crystal & symmetry & system & method & remark & surface energy [J/m²] \\
\hline
RhCo2 & P4/nmm & (100) surface, 5.2 Å film & optPBE-vdW & doubtful: it includes the strain energy of another functional's geometry & 2.39 \\
FePt$_3$Ni$_4$ (010) surface & Immm & 7.5 Å slab & hybrid DFT (HSE06) & doubtful: it includes the strain energy of another functional's geometry & 1.88 \\